MACE-MPA-0 (machine-learned potential) gives α-WSi2 an energy difference ΔE with respect to the P6222 phase of -72.01 meV/atom.
DFT (r2SCAN) gives rutile-type SiO2 an energy difference ΔE with respect to the P6222 phase of 130.8 meV/atom.